| crystal | case | functional | remark | thermochemical reaction threshold ΔE(0 K) [eV] |
|---|---|---|---|---|
| process e⁻ + AlCl2(hmds)(g) → AlCl2(g) + hmds⁺(g, rearranged) + 2 e⁻ | hmds: bis(trimethylsilyl)amido | B2GP-PLYP-D3(BJ)//ωB97X-D3(BJ) | not checked against measurements | 10.47 |
| gas-phase dissociative ionization e⁻ + InF3(NCMe) → InF3 + MeCN⁺ + 2 e⁻ | NCMe: acetonitrile | CCSD(T)//ωB97X-D3(BJ) | not checked against measurements | 13.28 |
| gas-phase ion-pair formation e⁻ + Sb(tBu)Cl2 → Sb(tBu)Cl⁺ + Cl⁻ + e⁻ | - | ωB97M-V//ωB97X-D3(BJ) | not checked against measurements | 7.53 |
| gas-phase dissociative electron attachment e⁻ + MgCp(tBu) → Mg(tBu)⁻ + Cp | - | ωB97M-V//ωB97X-D3(BJ) | not checked against measurements | 2.59 |
| gas-phase dissociative ionization e⁻ + VCl3(NHMe) → VCl2(NHMe) + Cl⁺ + 2 e⁻ | - | CCSD(T)//ωB97X-D3(BJ) | not checked against measurements; some of this molecule's thresholds have a large triples correction | 16.51 |
| gas-phase dissociative ionization e⁻ + InMe2(iPr-amd) → InMe(iPr-amd) + CH3⁺ + 2 e⁻ | iPr-amd: N,N'-diisopropylacetamidinato | ωB97M-V//ωB97X-D3(BJ) | not checked against measurements | 12.58 |
| gas-phase reaction e + Co(OAc)3 → Co(OAc)2 + OAc⁺ + 2e with rearrangement of the cation | - | PBE0-D3(BJ)//ωB97X-D3(BJ) | not checked against measurements | 9.77 |
| gas-phase dissociative electron attachment e⁻ + Y(iPr)Cl2 → Y(iPr)Cl + Cl⁻ | - | r²SCAN-D4//ωB97X-D3(BJ) | not checked against measurements | 1.80 |
| gas-phase dissociative ionization e⁻ + W(CO)4(thf) → W(CO)4 + THF⁺ + 2 e⁻ | thf: tetrahydrofuran | B2GP-PLYP-D3(BJ)//ωB97X-D3(BJ) | not checked against measurements | 11.05 |
| dissociative electron attachment to gas-phase MoCl5(THF) yielding Cl⁻ and MoCl4(THF) | thf: tetrahydrofuran | PBE0-D3(BJ)//ωB97X-D3(BJ) | not checked against measurements | -1.69 |
| gas-phase dissociative electron attachment e⁻ + MoO2(NH2)(iPr-amd) → MoO2(NH2)⁻ + iPr-amd | iPr-amd: N,N'-diisopropylacetamidinato | B2GP-PLYP-D3(BJ)//ωB97X-D3(BJ) | not checked against measurements | 2.66 |
| gas-phase dissociative ionization e⁻ + Se(NH2)(NHtBu) → Se(NHtBu) + NH2⁺ + 2 e⁻ | - | B2GP-PLYP-D3(BJ)//ωB97X-D3(BJ) | not checked against measurements | 13.22 |